Simulation summary

DFT (r2SCAN) predicts that Sr₂Au₃Ag₄ (space group Fmmm, orthorhombic) (uniaxial strain ε = -1.5% along [001]) has a longest distance from Sr to its first shell of neighbours of 3.756 Å and a mean transverse strain of 0.464 %.